Calculated properties

compound	symmetry	case	theory	remark	result	lab value
MgAg2ZrSe4	I-4	-	HSE12s	-	bulk modulus 46 GPa	-
Na2PtC6N6	P-31m, trigonal	-	SCAN	-	mean electron effective mass 3.45 electron masses	-
Sr2HfFeO6	Fm-3m, cubic	-	PBEsol	-	elastic constant C44 92.41 GPa; largest spin moment on one atom 1.655 μB; Poisson's ratio (Hill average) 0.258; longitudinal speed of sound in a polycrystal 6.861 km/s; transverse speed of sound in a polycrystal 3.917 km/s; elastic Debye temperature 567.4 K	-
CrCo2Ir2ZnGa2	P4mm, tetragonal	-	BEEF-vdW	-	volume 13.1 Å³ per atom	-
Au4Ag4Ge	I4/mmm, tetragonal	in the Au4Ag4Sn lattice	r²SCAN	-	mean distance to the nearest neighbour 2.917 Å; mean distance from the Ge site to its 12 nearest neighbours 2.949 Å	-
Ba2TlSbO6	Fm-3m	-	HSE06	-	lattice constant a 8.400 Å; density 7.808 g/cm³; mean distance to the nearest neighbour 2.204 Å; shortest distance from Tl to its first shell of neighbours 2.217 Å; longest distance from Tl to its first shell of neighbours 2.217 Å	-
Ba2Ag2Zn4GaPb	C2	-	PBEsol	-	density of states within about 0.2 eV of the Fermi level 0.476 states/eV per atom	-
MoReS2Te2	Cm, monoclinic	[001]–[010] shear strain: +2.4%	r2SCAN+D3(BJ)	-	density of states within about 0.4 eV of the Fermi level 0.235 states/eV per atom; energy relative to the unstrained cell 2.523 meV/atom; shear stress 1.562 GPa	-
Heusler TaCo2Al	-	+2% equibiaxial strain in (110)	WC	-	volume 13.2 Å³ per atom	-
Zr4HfMoN6	C2/m, monoclinic	-	HSE06	-	formation energy -1.29 eV per atom	-
Li2Ba2SbBi	P-6m2, hexagonal	[0001]–[11-20] shear strain: +4.5%	r²SCAN	-	hole mass (harmonic mean over directions) 0.239 m_e; energy relative to the unstrained cell 5.455 meV/atom; shear stress 1.162 GPa	-
C20H10N2	P-1	at 3 GPa	LDA	-	calculated smallest direct gap 0.665 eV	-
NaHg	R-3m, rhombohedral	-	r²SCAN	-	formation energy -0.18 eV per atom	NaHg (Cmcm): formation enthalpy -45.2 kJ/mol (298 K)
W3Co4Ag	P3m1, trigonal	-	PBEsol	-	net magnetic moment 0.50 μB per atom	-
IrSn8	P-62m	-	r2SCAN+rVV10	-	volume 25.3 Å³ per atom	-
LaTiNi2Ge2	P-3m1, trigonal	+3% (0001) biaxial strain, out-of-plane dimension fixed	r²SCAN	-	density of states within about 0.2 eV of the Fermi level 0.662 states/eV per atom; energy relative to the unstrained cell 29.20 meV/atom; mean in-plane stress, positive in tension 8.469 GPa	-
YAu2GaAl	P4/nmm	-	LAK	-	formation energy -0.65 eV per atom	-
Ti2GaC	R3m, rhombohedral	-	HSE06	doubtful: it includes the strain energy of another functional's geometry	formation energy -0.87 eV per atom	-
Pt7In	Fm-3m, cubic	-	r²SCAN	doubtful	density of states within about 0.2 eV of the Fermi level 1.053 states/eV per atom	-
Pb2LaNbO6	C2/m, monoclinic	-	r²SCAN	-	hole mass (harmonic mean over directions) 0.879 m_e	-
Ba5Sb2OS	P4/mmm, tetragonal	-	HSE06	-	formation energy -1.76 eV per atom	-
SrCd2Br6	C2/m, monoclinic	-	LDA	-	formation energy -1.59 eV per atom	-
BeHg3S4	P-43m	at 1 GPa	PBEsol	-	mean electron effective mass 0.09 electron masses	-
NbIrPb	F-43m, cubic	-	LDA	-	volume 19.9 Å³ per atom	-
NaRhS2	R3m, rhombohedral	-	PET-OMAD-S (machine-learned potential)	-	bulk modulus 58 GPa	-
Sc2Se2Te	Immm	-1% biaxial strain in the (001) plane	PET-OMat-S (machine-learned potential)	-	energy relative to the unstrained cell 2.048 meV/atom; mean in-plane stress, positive in tension -1.228 GPa	-
Nb2RhCu3Al2	P3m1, trigonal	-	PET-OMat-S (machine-learned potential)	-	elastic constant C44 63.49 GPa; Poisson's ratio (Hill average) 0.307; longitudinal speed of sound in a polycrystal 5.724 km/s; transverse speed of sound in a polycrystal 3.019 km/s; elastic Debye temperature 408.5 K	-
Nb2Mo2S7Se	P3m1, trigonal	-	r2SCAN+rVV10	-	density of states within about 0.4 eV of the Fermi level 0.359 states/eV per atom	-
CaTa2O6	P4/mmm	-	PBEsol	-	bulk modulus 212 GPa	-
K2CaPbBr6	Fm-3m, cubic	-	PET-OMAD-S (machine-learned potential)	-	volume 37.9 Å³ per atom	-
LaCuAuGa2	I-4m2	-	PET-OMAD-S (machine-learned potential)	-	elastic constant C44 9.86 GPa; Poisson's ratio (Hill average) 0.413; longitudinal speed of sound in a polycrystal 3.434 km/s; transverse speed of sound in a polycrystal 1.324 km/s; elastic Debye temperature 167.1 K	-
hexagonal terbium(III) oxide	-	+2% equibiaxial strain in (0001)	SevenNet-0 (machine-learned potential)	-	energy relative to the unstrained cell 8.582 meV/atom; mean in-plane stress, positive in tension 4.769 GPa	-